Simulation summary

[HSE06 on r2SCAN geometries] amorphous indium-zinc oxide (1:3 In:Zn), H atom (of a hydroxyl; nearest O at 0.972 and 2.09 Å; its O has Zn at 2.00 Å (which has 4 O), Zn at 2.08 Å (4 O), Zn at 2.10 Å (4 O)) at interstitial H (charge -1; as a hydroxyl; nearest metals In at 2.5 Å, Zn at 2.5 Å, Zn at 2.6 Å, Zn at 2.6 Å and Zn at 2.7 Å) (remark: such values missed their lab check, which had only other elements; a learned potential made the glass; it may ionize in a larger cell; metals trap two of the electrons, and in HSE06 such forms are almost never as stable as charge +1; includes a lasting rearrangement of the glass): ²H quadrupole coupling constant C_Q = 0.273 MHz, quadrupolar asymmetry parameter η_Q = 0.05
[r2SCAN] amorphous Ga-Zn oxide (Ga:Zn = 5:1), Ga atom (bonded to 5 O; to 4 O without the defect; 3.62 Å from the defect) at an O vacancy holding one H (charge +1; as H on metal; the missing O was bonded to 3 Ga; nearest metals Ga at 1.7 Å, Ga at 1.8 Å, Ga at 2.6 Å, Ga at 3.3 Å and Ga at 3.4 Å) (remark: not checked against measurements; a learned potential made the glass; includes a lasting rearrangement of the glass; without the cell's charged background, about 0.2 eV higher per unit of positive charge; with the core hole its sign may differ): initial-state Ga 1s core-level binding energy shift relative to the Ga average in the defect-free film = 0.27 eV, ΔE_B(Ga 1s, initial state) with respect to the same site in the defect-free cell = -0.08 eV
[HSE06 on r2SCAN+rVV10 geometries] wurtzite-type BeO, stress-free, uniform polarization reversal through the layered hexagonal structure (remark: the band's highest image may be no saddle): calculated VBM–CBM gap (at the transition state) = 8.11 eV
[r2SCAN+rVV10] alpha-cristobalite SiO2 (101) surface carrying 4.9 × 10¹⁴ single silanols/cm², band of the skeletal bend at CH bonded to two C and Ru (mixed with the antisymmetric Ru-C stretch of CH bonded to two C and Ru; the lower in wavenumber of 2 such; one mode per cell) at the reacting site before the step O-Ru(EtCp)* + N2H4 → O-Ru(NHNH2)* + EtCpH (earlier: Ru(EtCp)(dmpd) binds at O-H and loses dmpd as Hdmpd; dmpd = 2,4-dimethylpentadienyl), 1.6 nm² cell (remark: such values missed their lab check in r2SCAN+rVV10): ν̃_harm = 578 1/cm, vibrational wavenumber in the harmonic approximation with hydrogen exchanged for deuterium = 516 1/cm
[r2SCAN on r2SCAN+rVV10 geometries] amorphous Si40C44H60 (SiC:H, [H] = 42 at.%), reaction Si-C + HBr → Si-Br + H-C of one molecule with one Si-C bond, at one 1.92 Å bond picked as typical, with the attacked Si bonded to 4 C, and the leaving C to 2 H and 2 Si at angles of 103°, 109° and 120° to the bond (remark: not checked against measurements; the glass is a bond-switching model): energy of the unreacted molecule adjacent to the bond vs. the isolated molecule and guest-free glass = 3.49 eV
[RPBE//rev-vdW-DF2] the reaction Hf(NH3)(Cp)* → Hf(NH2)(Cp)* + H* on Hf/N-terminated HfN(100) (remark: the barrier may be too low, as DFT didn't follow the whole path): E_a from the adsorbed reactant = 0.41 eV
[transition-state theory on rev-vdW-DF2//r2SCAN+rVV10] hydroxylated monoclinic HfO2(-111), with 2.3 terminal OH and 2.3 bridging OH per nm², reaction OH* + tBuOH → OtBu* + H2O (surface group's replacement), 1.31 nm² cell (remark: not checked against measurements; a lower path may exist; the barrier may be largely the molecule's release from another site; the products lie above the transition state): log10 k for the surface reaction of the adsorbed reactant (k in s⁻¹, 100 °C) = 8.9, log10 k for the surface reaction of the adsorbed reactant (k in s⁻¹, 200 °C) = 9.8, log10 k for the surface reaction of the adsorbed reactant (k in s⁻¹, 300 °C) = 10.4, log10 k for the surface reaction of the adsorbed reactant (k in s⁻¹, 400 °C) = 10.8
[r2SCAN+rVV10] clean Cu(111), O atom (in OH; bonded to H, and to 3 Cu of the surface) of reacted HNO3 (split into NO2 (on Cu) and OH (on Cu)), coverage 1.14 per nm² (remark: other products may be lower): length of the O–H bond = 0.96 Å, d_min(O_ads–Cu_surf) = 2.00 Å, max. O-Cu bond length (adsorbate-substrate) = 2.01 Å, vertical offset Δz from the highest non-H atom of the pre-adsorption surface = 1.3 Å
[PBEsol at r2SCAN's lattice] monoclinic ZrO2 [P21/c], Si on Zr's site next to interstitial O, charge -2, at a 3-fold site of O, C1 symmetry: ⟨d(Si–O)⟩ (defect Si, 4 neighbors, 72-site cell, 1 k-point) = 1.667 Å, ⟨d(O–Zr)⟩ (defect O, 2 neighbors, 72-site cell, 1 k-point) = 2.089 Å
[rev-vdW-DF2] clean Ir(111), band of the antisymmetric Ru-C stretch of CH bonded to two C and Ru (the lower in wavenumber of 2 such; one mode per cell) at the reacting site after the step Ru(EtCp)2 → C14H17Ru* + H* (Ru(EtCp)2 dissociates at a C-H bond of an ethyl's CH3), 1.0 nm² cell (remark: the product may have lower forms): bond length averaged over the stretching bonds = 2.187 Å
[rev-vdW-DF2] clean Ru(0001), band of the symmetric W-F stretch of F bonded to Ru and W (one mode per cell) at the reacting site after the step WF6 → WF5* + F*, 1.0 nm² cell (remark: the product may have lower forms): bond length averaged over the stretching bonds = 1.984 Å
[ωB97M-V//ωB97X-D3(BJ)] gaseous LaH(tBu)2, name: bis(tert-butyl)hydridolanthanum: C 2p contribution to the hole orbital after ionisation without geometry relaxation = 58 %, H 1s contribution to the hole orbital after ionisation without geometry relaxation = 17 %, La 5d contribution to the hole orbital after ionisation without geometry relaxation = 16 %, hole-orbital RMS radius (vertical ionisation) = 2.0 Å
[r2SCAN+rVV10//rev-vdW-DF2] NiSi2(111) surface reaction Si2Cl6* → SiCl2SiCl3* + Cl* (Si-terminated slab, 15.6 at./nm² of preadsorbed Si), 1.15 nm² cell (remark: the same calculation in rev-vdW-DF2 missed its lab check on clean surfaces' barriers): E_a from the adsorbed reactant = 0.64 eV, E_TS relative to the gas-phase reactant = 0.17 eV
[HISS] H_i in a-In-Si-Zn-O (In:Si:Zn = 3:1:2), Fermi level at the conduction band minimum, against ½H2 (remark: a learned potential made the glass; the activation energy is too high, to judge by measurements on In-Ga-Zn oxides): standard deviation over samples of the minimum E_form plus long-range migration barrier, charge state +1 = 0.12 eV
[rev-vdW-DF2//r2SCAN+rVV10] initially unpassivated silicon (111), 2×2 adatom model with rest atoms, after adsorbing 19.5 fluorine atoms per nm², reaction F(g) → F(surface), 1.53 nm² cell (remark: r2SCAN+rVV10 missed its lab check on metals; a rebuilt layer, which a real surface needn't reach): mean ΔE_rxn from zero up to this coverage = -5.34 eV
[r2SCAN+rVV10] β-Si3N4(0001) surface with 6.0 NH2 and 6.0 NH groups per nm², etch step (*N)2SiF2 + HF(g) + HF(g) → (*N)SiF3 + *NH + HF(g) (HF breaking the Si-N back bond, with a second HF as the proton's relay; once the site has reacted with 1 HF; the site also has a dative bond to *NH2), 1.50 nm² cell (remark: not checked against measurements; a better way to the gas may need less): energy change on desorption of the gaseous product = 0.56 eV